Computed values

Formula, Space group, Theory, Remark, Result
NpPaK₂N₄, #10, r2SCAN, -, magnetisation 0.17 T
GaIr₄Sc₃, #47, r2SCAN, -, colour CIELAB (L*) 74; colour CIELAB (a*) 2; colour CIELAB (b*) 6; colour CIELAB (C*) 6
Mn₅NiS₈, #216, r2SCAN, -, formation energy -0.88 eV/atom
Ni₃VO₈As, #12, HSE06, -, calculated least direct gap 3.98 eV
IrCo₂Si, #216, r2SCAN, -, magnetisation 0.79 T; spin polarisation at Fermi level -33 %
Y2Zn2Al3, Cmcm, r2SCAN, -, interband ε2 (0.5 eV) 35; interband ε2 (0.75 eV) 39; interband ε2 (1 eV) 38; interband ε2 (1.25 eV) 23; interband ε2 (1.5 eV) 20; interband ε2 (2 eV) 29
Sn₂Ag₈Mg, #12, r2SCAN, -, nearest neighbours (Ag–Ag) 2.86 Å; nearest neighbours (Ag–Sn) 2.87 Å; nearest neighbours (Mg–Ag) 2.92 Å
Zn₃Zr₄Hf, #123, r2SCAN, "metallic, and in good metals electrons carry most of the heat", electronic thermal conductivity by Wiedemann Franz at 300 K (PBEsol) 16 W/(m K); bulk over shear modulus 2.33; longitudinal sound speed 4.69 km/s; transverse sound speed 2.45 km/s; mean sound speed 2.74 km/s; Debye temperature 303 K; minimum lattice thermal conductivity 0.73 W/(m K)
NiMgRb₂H₆, #164, r2SCAN shifted to the HSE06 gap, -, onset of direct absorption at 1 per μm 2.88 eV; calculated onset above band gap 0.11 eV; onset of direct absorption at 10 per μm 2.96 eV; direct absorption at 589 nm 0.00 per μm; efficiency of an ideal solar cell 0.5 μm thick by direct absorption 5.7 %
LaLiFr₂I₆, #225, r2SCAN+rVV10, -, field gradient Vzz (Fr) 0.00 ×10²¹ V/m²; field gradient Vzz (Li) 0.00 ×10²¹ V/m²; field gradient Vzz (La) 0.00 ×10²¹ V/m²; field gradient Vzz (I) 10.3 ×10²¹ V/m²; field gradient's asymmetry (I) 0.00; quadrupole coupling size (I) 172 MHz
La10MgTi7O30, P3, r2SCAN, -, mean Bader charge (La) 2.16 e; mean Bader charge (Mg) 1.75 e; mean Bader charge (Ti) 2.30 e; mean Bader charge (O) -1.32 e
ZnTi₃C, #12, r2SCAN, -, mean interband ε2 from 800 to 2500 nm 33
ZrCuLiS₃, #11, HSE06, -, calculated band gap 1.13 eV
Bi₃Sb, #25, r2SCAN+rVV10, -, density 9.06 g/cm³
Al₈La, #139, r2SCAN, -, formation energy -0.06 eV/atom
Zn₅Cu, #8, r2SCAN, -, bulk modulus 108 GPa